## low-density amorphous structure of InGaZnO₄ at 4.75 grams per cubic centimetre, O atom (bonded to 1 In and 2 Ga; 3.09 Å from the defect) at an O vacancy (charge +2; the missing O was bonded to 1 In and 2 Ga; nearest metals Ga at 1.9 Å, Ga at 2.0 Å, In at 2.4 Å, Ga at 3.3 Å and Ga at 3.5 Å)
HSE06 on r²SCAN geometries results
remark: such values missed their lab check; a learned potential made the glass
C_Q (e²qQ/h) of ¹⁷O: 6.37 MHz

## amorphous In-Zn oxide (In:Zn = 1:3), O atom (bonded to 1 In and 3 Zn; 2.70 Å from the defect) at interstitial H (charge -1; as H on metal; nearest metals Zn at 1.7 Å, Zn at 1.8 Å, In at 2.7 Å, Zn at 2.7 Å and Zn at 2.9 Å)
LAK on r²SCAN geometries results
remark: such values missed their lab check; a learned potential made the glass; usually not the lowest form at this charge
C_Q (e²qQ/h) of ¹⁷O: 2.65 MHz

## amorphous In-Zn mixed oxide with a molar In-to-Zn ratio of 2:1, O atom (bonded to 1 In and 3 Zn at 1.87 to 2.31 Å), quenched sample no. 1, free of defects
r²SCAN with semicore states results
remark: such values missed their lab check; a learned potential made the glass
C_Q (e²qQ/h) of ¹⁷O: 2.52 MHz

## amorphous Ga-Zn oxide (Ga:Zn = 1:2), O atom (bonded to 1 Ga and 2 Zn; 2.92 Å from the defect) at an O vacancy holding one H (charge -1; as H on metal; the missing O was bonded to 2 Ga and 1 Zn; nearest metals Ga at 1.6 Å, Ga at 1.7 Å, Zn at 2.1 Å, Zn at 2.6 Å and Zn at 3.5 Å)
HSE06 on r²SCAN geometries results
remark: such values missed their lab check; a learned potential made the glass; metals trap two of the electrons, and in HSE06 such forms are almost never as stable as charge +1
C_Q (e²qQ/h) of ¹⁷O: 5.61 MHz

## amorphous In-Ga-Zn oxide (In:Ga:Zn = 3:1:1), O atom (bonded to 2 In and 2 Zn; 3.17 Å from the defect) at an O vacancy (charge 0; the missing O was bonded to 4 In; nearest metals In at 1.9 Å, In at 2.0 Å, In at 2.6 Å, In at 2.6 Å and In at 3.6 Å)
DFT-r2SCAN results
remark: such values missed their lab check; a learned potential made the glass
C_Q (e²qQ/h) of ¹⁷O: -2.73 MHz
EFG asymmetry parameter η: 0.37

## In-Ga-Zn oxide (amorphous, 2:2:1 metal atomic ratio), O atom (bonded to 3 In and 1 Ga at 1.88 to 2.43 Å), quenched sample no. 7, free of defects
r²SCAN with semicore states results
remark: such values missed their lab check; a learned potential made the glass
C_Q (e²qQ/h) of ¹⁷O: -3.21 MHz

## In-Ga-Zn oxide (amorphous, 2:1:1 metal atomic ratio), O atom (bonded to 2 In and 1 Ga; 3.26 Å from the defect) at an O vacancy holding one H (charge +1; as H on metal; the missing O was bonded to 3 In and 1 Zn; nearest metals Zn at 1.9 Å, In at 2.1 Å, In at 2.5 Å, In at 2.6 Å and Zn at 3.5 Å)
LAK on r²SCAN geometries results
remark: such values missed their lab check; a learned potential made the glass
C_Q (e²qQ/h) of ¹⁷O: 4.54 MHz

## amorphous In-Zn oxide (In:Zn = 1:1), O atom (bonded to 1 In and 3 Zn at 1.95 to 2.14 Å), defect-free, quenched sample 2
HSE06 on r²SCAN geometries results
remark: such values missed their lab check; a learned potential made the glass
C_Q (e²qQ/h) of ¹⁷O: -1.81 MHz

## In-Ga-Zn oxide (amorphous, 4:2:3 metal atomic ratio), O atom (bonded to 1 In and 2 Ga at 1.85 to 2.08 Å), quenched sample no. 1, free of defects
HSE06 on r²SCAN geometries results
remark: such values missed their lab check; a learned potential made the glass
C_Q (e²qQ/h) of ¹⁷O: 5.84 MHz

## In-Ga-Zn oxide (amorphous, 1:1:4 metal atomic ratio), O atom (bonded to 1 In and 3 Zn at 1.94 to 2.18 Å), quenched sample no. 3, free of defects
DFT-r2SCAN results
remark: such values missed their lab check; a learned potential made the glass
C_Q (e²qQ/h) of ¹⁷O: 2.27 MHz
EFG asymmetry parameter η: 0.85

## amorphous In-Ga-Zn oxide (In:Ga:Zn = 3:1:2), O atom (bonded to 2 In, 1 Ga and 1 Zn; 3.60 Å from the defect) at an O vacancy (charge 0; the missing O was bonded to 1 In, 1 Ga and 2 Zn; nearest metals Ga at 1.8 Å, Zn at 1.9 Å, Zn at 2.4 Å, In at 2.5 Å and In at 3.4 Å)
DFT-r2SCAN results
remark: such values missed their lab check; a learned potential made the glass
C_Q (e²qQ/h) of ¹⁷O: 1.05 MHz
EFG asymmetry parameter η: 0.58

## In-Ga-Zn oxide (amorphous, 1:1:2 metal atomic ratio), O atom (bonded to 2 In and 1 Ga; 3.79 Å from the defect) at interstitial H (charge -1; as a hydroxyl; nearest metals Zn at 2.4 Å, Zn at 2.4 Å, Zn at 2.5 Å, Ga at 2.8 Å and In at 3.0 Å)
DFT-r2SCAN results
remark: such values missed their lab check; a learned potential made the glass; it may ionize in a larger cell; metals trap two of the electrons, and in HSE06 such forms are almost never as stable as charge +1
C_Q (e²qQ/h) of ¹⁷O: 3.61 MHz
EFG asymmetry parameter η: 0.66